Calculated properties

CaP2Pd2Sr (Pmm2, No. 25) / WC / near-Fermi-level density of states (DOS, window half-width ≈ 0.4 eV) 0.445 states/eV per atom
ordered SrMg0.5Zn0.5, thin film exposing the (110) face, about 8 Å thick, with In for the outermost Mg / PBEsol / E_vac − E_F 3.01 eV
K2O3Pb2 (I213, No. 199), Bi substitutional on Pb (BiPb), 1 in 8 / PBEsol / substitution energy E_sub 0.92 eV
delafossite CuInO2 (R-3m, No. 166), Au substitutional on In (AuIn), 1 in 7 / PBEsol+U / cell spin magnetic moment 2 Bohr magnetons / largest local magnetic moment (spin contribution) 0.713 Bohr magnetons